DFT results

According to r2SCAN+rVV10, WO₃ (space group P4̄2₁m) (-0.75% biaxial strain parallel to (100)) (remark: doubtful: the cells may differ in a second way, such as a distortion that only some of them made, so their differences needn't come from the stated change) has an E(ε) − E(0) of -4.435 meV per atom. According to SevenNet-l3i5 (machine-learned potential), Rh2In2Sn (space group P-3m1) (+3% biaxial strain in the (0001) plane) has an E(ε) − E(0) of 15.84 meV per atom and a mean in-plane stress σ∥ (positive = tensile) of 4.235 GPa. According to r²SCAN, sphalerite (ZnS) (-3% biaxial strain parallel to (111)) has an E(ε) − E(0) of 19.21 meV per atom and a mean in-plane stress σ∥ (positive = tensile) of -5.306 GPa. At the N12 level, InGa₅As₃Sb₃ (space group P3m1) ((0001) plane strained biaxially by +2.4%, remaining dimensions unchanged) shows an E(ε) − E(0) of 11.49 meV per atom and a mean in-plane stress σ∥ (positive = tensile) of 2.914 GPa. According to r2SCAN+D3(BJ), Sc₃AsS₂Se₄ (space group Cm) (+2.25% strain applied along the [010] axis) has an E(ε) − E(0) of 3.644 meV per atom and a σ (uniaxial, tension positive) of 2.262 GPa. At the MACE-MPA-0 (machine-learned potential) level, C15 NbCo₂ (space group Fd3̄m) (+1% biaxial strain parallel to (001)) shows an E(ε) − E(0) of 2.091 meV per atom and a mean in-plane stress σ∥ (positive = tensile) of 2.601 GPa. At the WC level, β-PtO₂ (space group Pnnm) (-4.5% strain along the [001] axis, no transverse cell relaxation) shows an E(ε) − E(0) of 32.25 meV per atom and a σ (uniaxial, tension positive) of -22.01 GPa. According to PBEsol+D3, ordered Mg₀.₅Cd₀.₅S₀.₅Se₀.₅ (space group R3m) (-1.5% biaxial strain parallel to (0001)) has an E(ε) − E(0) of 3.525 meV per atom and a mean in-plane stress σ∥ (positive = tensile) of -1.449 GPa. According to r2SCAN+D4, ordered Cd₀.₂₅Hg₀.₇₅S₀.₂₅Te₀.₇₅ (space group Amm2) (-0.8% biaxial strain parallel to (001)) has an E(ε) − E(0) of 0.474 meV per atom and a mean in-plane stress σ∥ (positive = tensile) of -0.301 GPa. According to MEAM (force field), Ti3Pd5 (space group P4/mmm) (+1.5% biaxial strain in the (001) plane) has an E(ε) − E(0) of 3.323 meV per atom and a mean in-plane stress σ∥ (positive = tensile) of 2.365 GPa. At the r²SCAN level, BaAg₂SiSe₄ (space group I4̄2m) (+0.5% biaxial strain parallel to (001)) shows an E(ε) − E(0) of 0.329 meV per atom and a mean in-plane stress σ∥ (positive = tensile) of 0.402 GPa. At the MACE-MPA-0 (machine-learned potential) level, ordered In₀.₂Al₀.₈P₀.₈As₀.₂ (space group R3m) (+2% strain along the [11̄00] axis, no transverse cell relaxation) shows an E(ε) − E(0) of 4.086 meV per atom and a σ (uniaxial, tension positive) of 2.899 GPa. According to MACE-MPA-0+D3(BJ) (machine-learned potential), ordered Cs₀.₅Li₀.₅CuBr₂ (space group I222) (+0.5% strain applied along the [100] axis) has an E(ε) − E(0) of 0.042 meV per atom and a σ (uniaxial, tension positive) of 0.084 GPa. According to r²SCAN, NaScAg2Cl6 (space group R3) (+0.75% biaxial strain in the (0001) plane) has an E(ε) − E(0) of 0.390 meV per atom and a mean in-plane stress σ∥ (positive = tensile) of 0.351 GPa. At the r2SCAN+rVV10 level, HgCN₂ (space group P2₁/c) (+2.4% strain applied along the [001] axis) shows an E(ε) − E(0) of 0.591 meV per atom and a σ (uniaxial, tension positive) of 0.526 GPa. According to BLYP, TaNbAsP (space group Pc) (+1.5% biaxial strain in the (010) plane) has an E(ε) − E(0) of 8.059 meV per atom and a mean in-plane stress σ∥ (positive = tensile) of 4.813 GPa. According to SevenNet-l3i5+D3(BJ) (machine-learned potential), HgMg3Te4 (space group Amm2) (-2% uniaxial strain along [001]) has an E(ε) − E(0) of 0.671 meV per atom and a σ (uniaxial, tension positive) of -0.311 GPa. According to LDA, MgCa₂F₆ (space group P3̄1m) (+1.5% strain applied along the [0001] axis) has an E(ε) − E(0) of 0.263 meV per atom and a σ (uniaxial, tension positive) of 0.767 GPa. According to WC, alpha-CaF₂ (+1.5% strain applied along the [110] axis) has an E(ε) − E(0) of 0.837 meV per atom and a σ (uniaxial, tension positive) of 1.431 GPa. According to PET-MAD-S 1.6 (machine-learned potential), ordered In₀.₄Al₀.₆P₀.₂As₀.₈ (space group I4̄m2) (shear strain of +3.6% between the [001] and [100] directions) has an E(ε) − E(0) of 4.560 meV per atom and a shearing stress of 1.662 GPa. According to PET-OMat-S (machine-learned potential), Ta₄N₃ (space group I4/mmm) (+1.6% strain applied along the [001] axis) has an E(ε) − E(0) of 4.635 meV per atom and a σ (uniaxial, tension positive) of 7.688 GPa. At the MS-PBEl level, Na3Ag2AuF6 (space group C2/m) (+0.8% biaxial strain in the (001) plane) shows an E(ε) − E(0) of 0.043 meV per atom and a mean in-plane stress σ∥ (positive = tensile) of 0.319 GPa. At the PBEsol level, Ga3AlNAs3 (space group Pm) (+1% biaxial strain in the (001) plane) shows an E(ε) − E(0) of 2.061 meV per atom and a mean in-plane stress σ∥ (positive = tensile) of 1.709 GPa. According to LDA, ordered Mg₀.₅Hg₀.₅Se₀.₇₅Te₀.₂₅ (space group P3m1) (+2% biaxial strain parallel to (0001)) has an E(ε) − E(0) of 5.479 meV per atom and a mean in-plane stress σ∥ (positive = tensile) of 1.524 GPa.